ordered Zr0.5Ti1.5As (space group I4mm), (001) facet
functional: DFT (r2SCAN)
adsorption energy of H by r2SCAN: -0.846 eV

Zr5Pt3 (space group P63/mcm)
functional: DFT (r2SCAN)
adsorption energy of H by r2SCAN: -1.32 eV